{"formula": "(Zn, Hf) co-doped layered hexagonal GaN with 16.7% Zn and 16.7% Hf on the cation sites, layers held flat", "case": "clamped to the wurtzite phase's (0001) plane at 0% biaxial strain, one quasi-random Ga32Zn8Hf8N48 cell", "xc": "LDA", "remark": "not checked against measurements", "total energy relative to the wurtzite-structure film [meV per formula unit]": 370.9}
{"formula": "layered hexagonal (held flat) AlN with Ca on 16.7% of the cation sites and Hf on 16.7% of the cation sites", "case": "clamped to the wurtzite phase's (0001) plane at -2% biaxial strain, one quasi-random Al32Ca8Hf8N48 cell", "xc": "r²SCAN", "remark": "not checked against measurements", "total energy relative to the wurtzite-structure film [meV per formula unit]": 442.3}
{"formula": "(Ca, Ti) co-doped layered hexagonal GaN with 16.7% Ca and 16.7% Ti on the cation sites, layers held flat", "case": "clamped to the wurtzite phase's (0001) plane at +2% biaxial strain, one quasi-random Ga32Ca8Ti8N48 cell", "xc": "r²SCAN+rVV10", "remark": "not checked against measurements", "total energy relative to the wurtzite-structure film [meV per formula unit]": 284.4}
{"formula": "(Mg, Ti) co-doped layered hexagonal GaN with 8.33% Mg and 8.33% Ti on the cation sites, layers held flat", "case": "clamped to the wurtzite phase's (0001) plane at +2% biaxial strain, one quasi-random Ga40Mg4Ti4N48 cell", "xc": "HSE06 on r²SCAN+rVV10 geometries", "remark": "not checked against measurements", "total energy relative to the wurtzite-structure film [meV per formula unit]": 365.0}
{"formula": "layered hexagonal phase of GaN with a lutetium cation fraction of 33.3%, constrained to stay flat", "case": "clamped to the wurtzite phase's (0001) plane at 0% biaxial strain, one quasi-random Ga32Lu16N48 cell", "xc": "PBEsol", "remark": "not checked against measurements", "total energy relative to the wurtzite-structure film [meV per formula unit]": 323.7}
{"formula": "layered hexagonal phase of Al₀.₆₇Sc₀.₃₃N with an yttrium cation fraction of 16.7%, constrained to stay flat", "case": "clamped to the wurtzite phase's (0001) plane at -1% biaxial strain, one quasi-random Al24Sc16Y8N48 cell", "xc": "LDA", "remark": "not checked against measurements", "total energy relative to the wurtzite-structure film [meV per formula unit]": 167.7}
{"formula": "(Mg, Hf) co-doped layered hexagonal AlN with 16.7% Mg and 16.7% Hf on the cation sites, layers held flat", "case": "clamped to the wurtzite phase's (0001) plane at +2% biaxial strain, one quasi-random Al32Mg8Hf8N48 cell", "xc": "LDA", "remark": "not checked against measurements", "total energy relative to the wurtzite-structure film [meV per formula unit]": 101.5}
{"formula": "layered hexagonal (held flat) AlN with Zn on 16.7% of the cation sites and Si on 16.7% of the cation sites", "case": "clamped to the wurtzite phase's (0001) plane at +1% biaxial strain, one quasi-random Al32Zn8Si8N48 cell", "xc": "r²SCAN+rVV10", "remark": "not checked against measurements", "total energy relative to the wurtzite-structure film [meV per formula unit]": 445.2}
{"formula": "(Mg, Si) co-doped layered hexagonal GaN with 8.33% Mg and 8.33% Si on the cation sites, layers held flat", "case": "clamped to the wurtzite phase's (0001) plane at +2% biaxial strain, one quasi-random Ga40Mg4Si4N48 cell", "xc": "LDA", "remark": "not checked against measurements", "total energy relative to the wurtzite-structure film [meV per formula unit]": 435.7}
{"formula": "(Mg, Hf) co-doped layered hexagonal GaN with 8.33% Mg and 8.33% Hf on the cation sites, layers held flat", "case": "clamped to the wurtzite phase's (0001) plane at -2% biaxial strain, one quasi-random Ga40Mg4Hf4N48 cell", "xc": "HSE06 on r²SCAN+rVV10 geometries", "remark": "not checked against measurements", "total energy relative to the wurtzite-structure film [meV per formula unit]": 548.0}
{"formula": "(Mg, Si) co-doped layered hexagonal AlN with 16.7% Mg and 16.7% Si on the cation sites, layers held flat", "case": "clamped to the wurtzite phase's (0001) plane at -1% biaxial strain, one quasi-random Al32Mg8Si8N48 cell", "xc": "r²SCAN+rVV10", "remark": "not checked against measurements", "total energy relative to the wurtzite-structure film [meV per formula unit]": 505.0}